First-principles data

Calculations on CaAgSi2 (space group Cmcm) with DFT (r2SCAN) yield a calculated density of 4.28 g cm⁻³, an energy above the convex hull of competing phases of 131 meV per atom, a cohesion energy of 3.83 eV atom⁻¹ and a density of states at the Fermi level of 0.30 per eV per atom.

With DFT (r2SCAN), we obtain for Ga₄Cu₄Ti₃ (space group Immm, orthorhombic) a calculated density of 7.21 g cm⁻³, an energy above the convex hull of competing phases of 23 meV per atom, a cohesion energy of 4.06 eV atom⁻¹ and a density of states at the Fermi level of 0.45 per eV per atom.

With DFT (r2SCAN), we obtain for B2 RhFe a calculated density of 9.84 g cm⁻³, an energy above the convex hull of competing phases of -33 meV per atom, a cohesion energy of 5.29 eV atom⁻¹ and a density of states at the Fermi level of 0.86 per eV per atom.

Calculations on ordered CuTe₀.₅S₀.₅ (space group P4̄m2, tetragonal) with hybrid DFT (HSE06) yield a calculated density of 5.70 g cm⁻³ and an energy above the convex hull of competing phases of 117 meV per atom.

With DFT (r2SCAN), we obtain for Fe₁₄CrSi (space group Cmmm, orthorhombic) a calculated density of 7.63 g cm⁻³, an energy above the convex hull of competing phases of 38 meV per atom, a cohesion energy of 4.62 eV atom⁻¹ and a density of states at the Fermi level of 0.58 per eV per atom.

Calculations on Cu₂SrKTe₄ (space group I4mm, tetragonal) with r²SCAN+rVV10 yield a calculated density of 5.76 g cm⁻³, an energy above the convex hull of competing phases of 35 meV per atom, a cohesion energy of 3.43 eV atom⁻¹ and a density of states at the Fermi level of 0.24 per eV per atom.

With r²SCAN+rVV10, we obtain for SnCu₂Te₃ (space group Imm2, orthorhombic) a calculated density of 6.16 g cm⁻³, an energy above the convex hull of competing phases of 18 meV per atom, a cohesion energy of 3.36 eV atom⁻¹ and a density of states at the Fermi level of 0.07 per eV per atom. Experimentally, SnCu2Te3 (tetragonal) has a density of 6.27 g/cm³ (calculated from X-ray cell).

Calculations on Ti₄PN₃ (space group P6₃/mmc, hexagonal) with DFT (r2SCAN) yield a calculated density of 5.11 g cm⁻³, an energy above the convex hull of competing phases of 54 meV per atom, a cohesion energy of 6.29 eV atom⁻¹ and a density of states at the Fermi level of 0.28 per eV per atom.

With DFT (r2SCAN), we obtain for GaCu₃ (space group P6₃/mmc, hexagonal) a calculated density of 8.92 g cm⁻³, an energy above the convex hull of competing phases of -4 meV per atom, a cohesion energy of 3.73 eV atom⁻¹ and a density of states at the Fermi level of 0.30 per eV per atom.

Calculations on PdMg₃ (space group P6₃/mmc, hexagonal) with DFT (r2SCAN) yield a calculated density of 3.84 g cm⁻³, an energy above the convex hull of competing phases of 26 meV per atom, a cohesion energy of 2.70 eV atom⁻¹ and a density of states at the Fermi level of 0.46 per eV per atom.

Calculations on Cu₃Rh₂ (space group R3̄m, rhombohedral) with r²SCAN+rVV10 yield a calculated density of 10.60 g cm⁻³, an energy above the convex hull of competing phases of 49 meV per atom, a cohesion energy of 4.76 eV atom⁻¹ and a density of states at the Fermi level of 0.81 per eV per atom.

Calculations on CrP₂O₇ (space group P2₁/c, monoclinic) with r²SCAN+U yield a calculated density of 3.08 g cm⁻³ and an energy above the convex hull of competing phases of 23 meV per atom.